- low-density amorphous InGaZnO$_4$ (5.24 g/cm³), O atom (bonded to 2 In and 1 Zn at 2.03 to 2.17 Å), defect-free, quenched sample 2: r²SCAN with semicore states (remark: such values missed their lab check; a learned potential made the glass) nuclear quadrupole coupling constant C_Q of ¹⁷O 4.14 MHz
- amorphous In-Ga oxide (In:Ga = 2:1), O atom (bonded to 3 In and 1 Ga; 3.85 Å from the defect) at an O vacancy holding two H (charge +2; as one H on metal and a hydroxyl; the missing O was bonded to 4 In; nearest metals In at 2.1 Å, In at 2.2 Å, In at 2.3 Å, In at 2.6 Å and In at 3.6 Å): LAK on r²SCAN geometries (remark: such values missed their lab check; a learned potential made the glass) nuclear quadrupole coupling constant C_Q of ¹⁷O -1.74 MHz
- amorphous oxide with a metal composition of In:Ga:Zn = 1:3:2, O atom (bonded to 1 In, 1 Ga and 1 Zn; 3.14 Å from the defect) at an O vacancy (charge 0; the missing O was bonded to 1 In, 1 Ga and 1 Zn; nearest metals Ga at 1.4 Å, Zn at 1.6 Å, In at 2.4 Å, Ga at 3.1 Å and In at 3.4 Å): HSE06 on r²SCAN geometries (remark: such values missed their lab check; a learned potential made the glass) nuclear quadrupole coupling constant C_Q of ¹⁷O 5.80 MHz
- amorphous oxide with a metal composition of In:Ga:Zn = 1:4:1, O atom (bonded to 2 Ga and 1 Zn; 3.98 Å from the defect) at an O vacancy holding one H (charge +1; as H on metal; the missing O was bonded to 3 Ga; nearest metals Ga at 1.8 Å, Ga at 2.0 Å, Ga at 2.1 Å, Ga at 2.8 Å and Ga at 3.4 Å): HSE06 on r²SCAN geometries (remark: such values missed their lab check; a learned potential made the glass) nuclear quadrupole coupling constant C_Q of ¹⁷O 6.47 MHz
- amorphous In-Ga-Zn oxide (In:Ga:Zn = 2:2:1), O atom (bonded to 1 In, 1 Ga and 2 Zn; to 1 Ga and 2 Zn without the defect; 3.06 Å from the defect) at interstitial H (charge +1; as a hydroxyl; nearest metals Zn at 2.3 Å, Zn at 2.5 Å, In at 2.7 Å, Ga at 2.9 Å and Ga at 3.0 Å): HSE06 on r²SCAN geometries (remark: such values missed their lab check; a learned potential made the glass; includes a lasting rearrangement of the glass; the sign means little, as η is near 1) nuclear quadrupole coupling constant C_Q of ¹⁷O 2.35 MHz
- amorphous oxide with a metal composition of In:Ga:Zn = 10:1:1, O atom (neighbours In at 2.11 Å (which has 5 O), In at 2.23 Å (4 O), In at 2.25 Å (5 O), In at 2.34 Å (5 O); 2.09 Å from the defect) at an O vacancy (charge +2; the missing O was bonded to 4 In; nearest metals In at 2.1 Å, In at 2.3 Å, In at 2.7 Å, In at 2.9 Å and In at 3.2 Å): r2SCAN (remark: such values missed their lab check; a learned potential made the glass) nuclear quadrupole coupling constant C_Q of ¹⁷O -2.53 MHz, EFG asymmetry parameter η 0.58
- In$_2$O$_3$ in the amorphous phase, O atom (bonded to 3 In; 3.06 Å from the defect) at an O vacancy (charge 0; the missing O was bonded to 3 In; nearest metals In at 1.5 Å, In at 2.0 Å, In at 2.3 Å, In at 3.4 Å and In at 3.6 Å): r2SCAN (remark: such values missed their lab check; a learned potential made the glass; it may ionize in a larger cell) nuclear quadrupole coupling constant C_Q of ¹⁷O 5.97 MHz, EFG asymmetry parameter η 0.55
- amorphous oxide with a metal composition of In:Ga:Zn = 5:1:6, O atom (bonded to 1 In, 1 Ga and 2 Zn at 1.92 to 2.18 Å), defect-free, quenched sample 3: r2SCAN (remark: such values missed their lab check; a learned potential made the glass) nuclear quadrupole coupling constant C_Q of ¹⁷O 1.24 MHz, EFG asymmetry parameter η 0.68